First-principles data

## HfC (hafnium carbide) in Fm-3m, cubic, vacancy-mediated lithium diffusion, substituting for Hf, as a complex with a vacant Hf site
PBEsol on r2SCAN geometries results
remark: not checked against measurements
solute–vacancy binding energy (positive = attractive): 3.08 eV

## Ti2N in P42/mnm, Pd migration by the vacancy mechanism, on Ti's site, paired with a vacancy of Ti
PBEsol on r2SCAN geometries results
remark: not checked against measurements
solute–vacancy binding energy (positive = attractive): 0.56 eV

## WSi2 (tungsten disilicide) in I4/mmm, tetragonal, vacancy-mediated palladium diffusion, substituting for Si, as a complex with a vacant Si site
r²SCAN results
remark: not checked against measurements; may not be converged with the cell's size
solute–vacancy binding energy (positive = attractive): -0.32 eV

## NbSi2 in P6222, Co migration by the vacancy mechanism, on Si's site, paired with a vacancy of Si
r²SCAN results
remark: not checked against measurements
solute–vacancy binding energy (positive = attractive): 0.27 eV

## MoC (molybdenum monocarbide) in P-6m2, hexagonal, vacancy-mediated iron diffusion, substituting for C, as a complex with a vacant C site
PBEsol on r2SCAN geometries results
remark: not checked against measurements
solute–vacancy binding energy (positive = attractive): 0.32 eV

## TiSi (titanium monosilicide) in Pnma, orthorhombic, vacancy-mediated copper diffusion, substituting for Si, with an Si vacancy partner, cell setting b < c < a
PBEsol on r2SCAN geometries results
remark: not checked against measurements
solute–vacancy binding energy (positive = attractive): -0.04 eV

## Ni2Al3 in P-3m1, Os migration by the vacancy mechanism, on Ni's site, paired with a vacancy of Ni
r²SCAN results
remark: not checked against measurements
solute–vacancy binding energy (positive = attractive): 0.13 eV

## tantalum aluminum carbide (Ta2AlC) in P63/mmc, hexagonal, vacancy-mediated bismuth diffusion, substituting for Al, as a complex with a vacant Al site
PBEsol on r2SCAN geometries results
remark: not checked against measurements; may not be converged with the cell's size
solute–vacancy binding energy (positive = attractive): 0.53 eV

## intermetallic OsAl in Pm-3m, cubic, vacancy-mediated beryllium diffusion, substituting for Os, as a complex with a vacant Os site
RPBE on r2SCAN geometries results
remark: not checked against measurements
solute–vacancy binding energy (positive = attractive): 0.28 eV

## WC in P-6m2, Cd migration by the vacancy mechanism, on C's site, paired with a vacancy of C
optB86b-vdW on r2SCAN geometries results
remark: not checked against measurements; the host rearranges differently round the pair and the lone vacancy
solute–vacancy binding energy (positive = attractive): 0.65 eV

## intermetallic Ru2Al3 in I4/mmm, tetragonal, vacancy-mediated scandium diffusion, substituting for Ru, as a complex with a vacant Ru site
RPBE on r2SCAN geometries results
remark: not checked against measurements; a structure wasn't relaxed in its final electronic state
solute–vacancy binding energy (positive = attractive): 0.37 eV

## RhAl in Pm-3m, K migration by the vacancy mechanism, on Al's site, paired with a vacancy of Al
RPBE on r2SCAN geometries results
remark: not checked against measurements
solute–vacancy binding energy (positive = attractive): -0.01 eV

## ZrSi2 (zirconium disilicide) in Cmcm, orthorhombic, vacancy-mediated bismuth diffusion, replacing Si, paired with a vacancy on the Si sublattice, axis lengths c < a < b
r²SCAN results
remark: not checked against measurements
solute–vacancy binding energy (positive = attractive): 0.38 eV

## MoP (molybdenum phosphide) in P-6m2, hexagonal, vacancy-mediated lithium diffusion, substituting for Mo, as a complex with a vacant Mo site
RPBE on r2SCAN geometries results
remark: not checked against measurements; a structure wasn't relaxed in its final electronic state
solute–vacancy binding energy (positive = attractive): 0.13 eV

## AuAl2 in Fm-3m, Na migration by the vacancy mechanism, on Al's site, paired with a vacancy of Al
r²SCAN results
remark: not checked against measurements
solute–vacancy binding energy (positive = attractive): 0.30 eV

## NiSi2 (nickel disilicide) in Fm-3m, cubic, vacancy-mediated potassium diffusion, substituting for Si, as a complex with a vacant Si site
r²SCAN results
remark: not checked against measurements
solute–vacancy binding energy (positive = attractive): 1.97 eV